Calculated properties

With HISS, we obtain for InGa5P5Sb (space group P3m1) a mean electron effective mass of 0.20 electron masses.